First-principles data

FeNiB2 in Amm2, (010) surface, 8.7 Å film | WC | density of states within about 0.2 eV of the Fermi level: 0.522 states/eV per atom | spin polarisation near the Fermi level: -19.00 % | largest spin moment on one atom: 2.129 μB
AlFe2B2 MAB phase(100), thickness t = 4.3 Å | DFT (LDA) | density of states within about 0.2 eV of the Fermi level: 0.898 states/eV per atom | spin polarisation near the Fermi level: -34.96 % | largest spin moment on one atom: 1.043 μB
AuCu3-type ScIn3 in Pm-3m, (111) surface, 12.9 Å film | DFT (r2SCAN) | density of states within about 0.2 eV of the Fermi level: 0.496 states/eV per atom
orthorhombic ordered PtGe0.5Si0.5 in Pmn21, No. 31 | DFT (LDA) | density of states within about 0.2 eV of the Fermi level: 0.235 states/eV per atom